Relaxed structures from a DFT study of a neutral Sc atom on Ga's site in clean GaN(000-1)-2×2 with Ga adatoms

They can include metastable forms and reference structures, such as a clean host or a free molecule. Learned potentials proposed many of the starting structures, and made any amorphous part.

A slab (Ga62H18N63Sc), relaxed in r2SCAN+rVV10 with the first 45 atoms held:
144
Lattice="11.0051 0 0 -5.5026 9.5307 0 0 0 27.5" pbc="T T F"
H 3.243 0.852 6
H 8.646 2.382 6
H -0.883 3.12 6
H -2.26 4.028 6
H 3.143 5.559 6
H 4.619 6.297 6
H 3.243 7.205 6
H -2.359 8.736 6
H -0.883 9.474 6
N 3.668 0 6.337
N -1.834 3.177 6.337
N 3.668 6.354 6.337
H 9.171 0 6.707
H 0.917 1.588 6.707
H 6.42 1.588 6.707
H 3.668 3.177 6.707
H 0.917 4.765 6.707
H 6.42 4.765 6.707
H -1.834 6.354 6.707
H -4.585 7.942 6.707
H 0.917 7.942 6.707
Ga 3.668 0 8.277
Ga 9.171 0 8.277
Ga 0.917 1.588 8.277
Ga 6.42 1.588 8.277
Ga -1.834 3.177 8.277
Ga 3.668 3.177 8.277
Ga 0.917 4.765 8.277
Ga 6.42 4.765 8.277
Ga -1.834 6.354 8.277
Ga 3.668 6.354 8.277
Ga -4.585 7.942 8.277
Ga 0.917 7.942 8.277
N 1.834 0 8.915
N 7.337 0 8.915
N -0.917 1.588 8.915
N 4.586 1.588 8.915
N 1.834 3.177 8.915
N 7.337 3.177 8.915
N -0.917 4.765 8.915
N 4.585 4.765 8.915
N -3.668 6.354 8.915
N 1.834 6.354 8.915
N -0.917 7.942 8.915
N 4.585 7.942 8.915
Ga 7.338 -0.001 10.849
Ga 1.83 3.178 10.844
Ga -3.666 6.358 10.849
Ga 1.838 -0.001 10.864
Ga 4.587 1.581 10.864
Ga 10.082 1.591 10.861
Ga 7.34 3.176 10.864
Ga -0.92 4.763 10.869
Ga 4.586 4.772 10.856
Ga 1.838 6.352 10.865
Ga -0.918 7.943 10.861
Ga 4.586 7.942 10.869
N 9.17 0.003 11.509
N 0.912 1.586 11.504
N 6.427 1.587 11.514
N 3.67 3.179 11.459
N 9.169 3.174 11.52
N 0.917 4.767 11.515
N 6.423 4.768 11.503
N -1.834 6.357 11.509
N 3.667 6.354 11.521
N -4.582 7.944 11.514
N 0.917 7.941 11.503
N -1.836 9.523 11.519
Ga 0.88 1.578 13.445
Ga 6.447 4.792 13.444
Ga 0.919 7.939 13.443
Ga 9.164 0.007 13.455
Ga 6.451 1.568 13.462
Sc 3.659 3.193 13.524
Ga 9.162 3.172 13.467
Ga 0.888 4.776 13.465
Ga -1.837 6.363 13.455
Ga 3.674 6.384 13.47
Ga -4.577 7.948 13.462
Ga -1.832 9.493 13.467
N 1.828 0.017 14.117
N 4.642 1.492 14.1
N 10.073 1.582 14.12
N 7.324 3.19 14.117
N -0.943 4.773 14.074
N -3.656 6.364 14.118
N 1.83 6.361 14.119
N -0.897 7.921 14.121
N 4.592 7.968 14.074
N 1.842 9.503 14.119
N 1.698 3.164 14.158
N 4.665 4.876 14.159
Ga 4.602 1.56 16.012
Ga -0.924 4.771 15.998
Ga 4.584 7.952 15.998
Ga 1.817 0.025 16.073
Ga -0.899 1.589 16.073
Ga 1.779 3.156 16.091
Ga 7.323 3.204 16.073
Ga 4.63 4.802 16.092
Ga 7.327 6.338 16.072
Ga 1.818 6.381 16.076
Ga -0.89 7.939 16.074
Ga 1.824 9.506 16.073
N 9.17 0.002 16.644
N 6.43 1.59 16.644
N -1.834 3.182 16.638
N 3.666 3.181 16.582
N 0.904 4.781 16.649
N -1.835 6.355 16.644
N 3.662 6.373 16.649
N 6.415 7.945 16.638
N -1.84 9.523 16.644
N 0.907 1.582 16.885
N 6.431 4.771 16.884
N 0.915 7.947 16.877
Ga 3.723 3.081 18.519
Ga 3.723 0.105 18.562
Ga 6.301 1.593 18.562
Ga -1.776 3.286 18.559
Ga 0.786 4.777 18.567
Ga -1.778 6.253 18.563
Ga 3.723 6.473 18.567
Ga 6.296 7.946 18.56
Ga 3.727 9.431 18.563
Ga 0.913 1.588 18.964
Ga 6.422 4.769 18.964
Ga 0.914 7.947 18.968
N 4.577 1.603 19.222
N 7.394 0.108 19.334
N 9.966 1.594 19.331
N 7.396 3.076 19.332
N 1.894 3.283 19.306
N -0.925 4.769 19.259
N 4.463 4.767 19.305
N 1.892 6.253 19.337
N -3.612 6.462 19.331
N -1.04 7.947 19.333
N 4.586 7.951 19.259
N -3.611 9.429 19.332
Ga 8.254 1.593 20.272
Ga 2.756 4.757 20.255
Ga -2.756 7.944 20.272
